Simulation summary

Crystal	Symmetry	Theory	Frequency of the strongest IR mode [cm^-1]	Maximum IR mode intensity [km/mol]	Combined IR intensity of all vibrational modes [km/mol]	Frequency of the highest polar LO mode [cm^-1]
AuBrF6	P21	r²SCAN+rVV10 and r²SCAN	485	345	1720	659